Calculated properties

compound & system & functional & length of the most elongated Cu–Cu bond at the maximum stress [angstrom] & radius of the largest void, to the nearest nucleus, at the highest stress [angstrom] & largest lateral relative displacement of neighbouring atom pairs at maximum stress [angstrom] \\
\hline
W substituting for Cu at the Σ5 (210)[001] symmetric tilt grain boundary in fcc Cu & one W atom per 0.14 nm² of boundary, pulled along its normal at 0 K with the lateral lattice held, 30-site bicrystal 3.6 Å across at its narrowest with boundaries 12 Å apart, strain counted from the clean bicrystal's length & r²SCAN & 3.33 & 2.2 & 0.1 \\